InGaZnO4 (amorphous, low density, 5.24 g/cm³), O atom (bonded to 2 In and 1 Ga; 3.12 Å from the defect) at an O vacancy (charge 0; the missing O was bonded to 1 Ga and 2 Zn; nearest metals Zn at 1.4 Å, Zn at 1.6 Å, Ga at 1.6 Å, Zn at 3.5 Å and Ga at 3.6 Å)
functional: HSE06 on r2SCAN geometries
remark: such values missed their lab check; a learned potential made the glass
C_Q(¹⁷O): 5.05 MHz